DFT results

According to r2SCAN+U shifted to the HSE06 gap, CrK2CsF6 (space group No. 14) has a refractive index in the long-wavelength limit of 1.45, an electronic contribution to the dielectric constant of 2.12, a RI at 589 nm of 1.46, an optical anisotropy Δn in the long-wavelength limit of 0.006, an optical birefringence at 589 nm of 0.006 and an Abbe value of 82.
At the r2SCAN+rVV10 shifted to the HSE06 gap level, NaH2SeI (space group No. 51) shows a refractive index in the long-wavelength limit of 1.82, an electronic contribution to the dielectric constant of 3.30, a RI at 589 nm of 1.87, an optical anisotropy Δn in the long-wavelength limit of 0.187, an optical birefringence at 589 nm of 0.217 and an Abbe value of 22.
According to r2SCAN shifted to the HSE06 gap, NaErS2O8 (space group No. 11) has a refractive index in the long-wavelength limit of 1.62, an electronic contribution to the dielectric constant of 2.63, a RI at 589 nm of 1.63, an optical anisotropy Δn in the long-wavelength limit of 0.053, an optical birefringence at 589 nm of 0.056 and an Abbe value of 79.
According to r2SCAN+rVV10 shifted to the HSE06 gap, Mg2P2Se6 (space group C2/m) has a refractive index in the long-wavelength limit of 2.50, an electronic contribution to the dielectric constant of 6.27, a RI at 589 nm of 2.66, an optical anisotropy Δn in the long-wavelength limit of 0.351, an optical birefringence at 589 nm of 0.427 and an Abbe value of 13.